Calculated properties

GGA-PBE gives the tetragonal BaCuNiAs2(100) surface in I-4m2 (8.4 Å thick film) a density of states within about 0.2 eV of the Fermi level of 0.728 states/eV per atom. PBE+rVV10L gives the orthorhombic WMoN2(100) surface in Pnnm (7.3 Å thick film) a density of states within about 0.2 eV of the Fermi level of 0.418 states/eV per atom. rev-vdW-DF2 gives the orthorhombic HfTaNbC3(010) surface in Imm2 (4.5 Å thick film) a density of states within about 0.2 eV of the Fermi level of 0.402 states/eV per atom. optB88-vdW predicts that the trigonal AuCuSn2(10-10) surface in P-3m1 (7.3 Å thick film) (remark: doubtful) has a density of states within about 0.2 eV of the Fermi level of 0.546 states/eV per atom. PBE+D3(BJ) predicts that the (100) surface of Na2Au3 in Immm (7.1 Å film) has a density of states within about 0.2 eV of the Fermi level of 0.376 states/eV per atom. GGA-PBE predicts that the orthorhombic Au2SnTe3(100) surface in Imm2 (9.1 Å thick film) has a density of states within about 0.2 eV of the Fermi level of 0.574 states/eV per atom. GGA-PBEsol predicts that rhombohedral Ni3Au2 in R-3m has a density of states within about 0.2 eV of the Fermi level of 1.352 states/eV per atom, a spin polarisation near the Fermi level of -70.94 % and a largest spin moment on one atom of 0.643 μB. GGA-PBE predicts that WCrN2 in I4mm has a density of states within about 0.2 eV of the Fermi level of 0.594 states/eV per atom and a mean Fermi velocity of 3.495 10⁵ m/s. LDA predicts that a sheet of MoTe2 in P21/m (1 layer) has a density of states within about 0.2 eV of the Fermi level of 0.234 states/eV per atom. PBE+rVV10L gives LiNiSSe in P3m1 a density of states within about 0.2 eV of the Fermi level of 0.651 states/eV per atom. r²SCAN predicts that the orthorhombic Ta2TiC3(001) surface in Immm (4.7 Å thick film) has a density of states within about 0.2 eV of the Fermi level of 0.660 states/eV per atom. r²SCAN gives the tetragonal Zr2Ga(100) surface in I4/mcm (13.2 Å thick film) a density of states within about 0.2 eV of the Fermi level of 0.861 states/eV per atom. r²SCAN predicts that the tetragonal GaAl2N2As(100) surface in I-4m2 (5.1 Å thick film) has a density of states within about 0.2 eV of the Fermi level of 0.144 states/eV per atom. r²SCAN predicts that a (010) slab of ZrTiSi2 (~14 Å thick, indexed on the ordered crystal's axes) has a density of states within about 0.2 eV of the Fermi level of 0.493 states/eV per atom. r²SCAN+rVV10 predicts that a (100) slab of AlSb (roughly 14 Å in thickness, outermost Sb sites occupied by As) (remark: doubtful) has a density of states within about 0.2 eV of the Fermi level of 0.395 states/eV per atom. GGA-PBEsol gives CoAg2Cu in C2/m a density of states within about 0.2 eV of the Fermi level of 0.927 states/eV per atom, a mean Fermi velocity of 2.824 10⁵ m/s, a spin polarisation near the Fermi level of -68.32 % and a largest spin moment on one atom of 1.688 μB. GGA-PBE gives the (11-20) surface of TiS in P-6m2 (9.8 Å film) a density of states within about 0.2 eV of the Fermi level of 0.807 states/eV per atom. r²SCAN predicts that the cubic IrSi2(111) surface in Fm-3m (9.8 Å thick film) has a density of states within about 0.2 eV of the Fermi level of 0.550 states/eV per atom. r²SCAN+rVV10 predicts that a (001) slab of MoPt2 (≈12-Å-thick layer) has a density of states within about 0.2 eV of the Fermi level of 0.810 states/eV per atom. r²SCAN gives the trigonal Hf2TiC3(10-10) surface in P-3m1 (5.5 Å thick film) a density of states within about 0.2 eV of the Fermi level of 0.447 states/eV per atom. GGA-PBEsol gives the (110) surface of MnRh in Pm-3m (16.9 Å film) a density of states within about 0.2 eV of the Fermi level of 0.938 states/eV per atom, a spin polarisation near the Fermi level of 53.75 % and a largest spin moment on one atom of 3.725 μB. GGA-PBE gives the rhombohedral MgZrSb2(11-20) surface in R-3m (6.0 Å thick film) a density of states within about 0.2 eV of the Fermi level of 0.813 states/eV per atom. LDA gives a two-dimensional (2D) nanosheet of 1T-Nb2CS2 (1L nanosheet) a density of states within about 0.2 eV of the Fermi level of 0.283 states/eV per atom. GGA-PBEsol gives trigonal CoNi2O3 in P-3m1 a density of states within about 0.2 eV of the Fermi level of 1.100 states/eV per atom, a spin polarisation near the Fermi level of -38.05 % and a largest spin moment on one atom of 2.239 μB.